{"formula": "B_i at the (101) twin boundary in MnP-type NiSi", "case": "1 solute atom per 1.01 nm²", "xc": "DFT-PBEsol", "remark": "not checked against measurements", "segregation energy at the most stable site, relative to an interstitial site in bulk NiSi (negative = favourable) [eV]": -2.14}
{"formula": "interstitial C at the coincidence interface of Pnma NiSi(010) with two sheets of graphene", "case": "one solute atom per 1.13 nm², matched at 4:21 surface cells, rotated by 12.6°, graphene strained by 2.4% and 1%", "xc": "r2SCAN+rVV10", "remark": "not checked against measurements; an idealized interface, with no sites tried inside the graphene", "segregation energy at the most stable site, relative to an interstitial site in bulk NiSi (negative = favourable) [eV]": -2.59}